DFT results

## hexagonal Y2ReTc3 (space group No. 194)
DFT (r2SCAN) results
ρ_calc: 9.90 g cm⁻³
energy above the convex hull of competing phases: 10 meV per atom
atomization energy per atom: 5.94 eV atom⁻¹
DOS at the Fermi level: 1.05 per eV per atom

## orthorhombic GeAsSe (space group No. 36)
r²SCAN+D4 results
ρ_calc: 4.53 g cm⁻³
energy above the convex hull of competing phases: 49 meV per atom
lab value: GeAsSe (Pnna): density = 5.03 g/cm³ (X-ray density, X-ray diffraction)